First-principles data

FePb2TaO6 (Fm-3m) was studied in PBE, where its net magnetic moment μ equals 0.50 μB/atom.
Within PW91, a thin (0001)-oriented layer of Fe3Co2 (thickness ≈ 8 Å, indexed as {111} in the underlying cubic cell) is found to have a net magnetic moment μ of 2.30 μB/atom.
CoMnP (Pnma, #62) was studied in PBE, where its net magnetic moment μ equals 0.99 μB/atom. In experiments on it, the saturation moment per atom is 1 μB (approximate).
Within PBE+U, the 1T-Li2MnO2(0001) surface (film thickness 10.5 Å) is found to have a net magnetic moment μ of 1.00 μB/atom.